First-principles data

isolated neutral S–I atom pair, lowest electronic state found, classical scattering by the repulsive part of the potential, by centre-of-mass energy by scalar-relativistic PBE0 (remark: not checked against measurements) → diffusion cross-section Q⁽¹⁾ at E = 100 eV 4.60 Å², diffusion cross-section Q⁽¹⁾ at E = 300 eV 2.71 Å², diffusion cross-section Q⁽¹⁾ at E = 1000 eV 1.36 Å², diffusion cross-section Q⁽¹⁾ at E = 3000 eV 0.650 Å²